First-principles data

Al5 Y6 Zn1 (space group Cmmm); r2SCAN; g(EF): 0.35 per eV per atom
Ag5 Ga3 (space group Immm); r2SCAN; real permittivity ε′ at 633 nm: -18; Im(ε) at 633 nm: 18
Ag2 Ga1 Sc1 (space group P6_3/mmc); r2SCAN; electric field gradient Vzz at Sc: -0.98 ×10²¹ V/m²; Sc quadrupolar asymmetry parameter ηQ: 0.00; absolute value of eQV_zz/h at the scandium nucleus: 5.21 MHz; highest zero-field quadrupole resonance frequency of the Sc nuclei: 1.12 MHz; electric field gradient Vzz at Ag: -1.86 ×10²¹ V/m²; Ag quadrupolar asymmetry parameter ηQ: 0.00
Rb2 Se3 V1 (space group C2/m); r²SCAN+rVV10 shifted to the HSE06 gap; long-wavelength refractive index: 2.13; high-frequency dielectric constant: 4.53; index of refraction at 589 nm: 2.29; zero-frequency electronic birefringence Δn(0): 0.265; optical anisotropy Δn (589 nm): 0.392; E_onset (direct absorption, α = 1/μm): 2.40 eV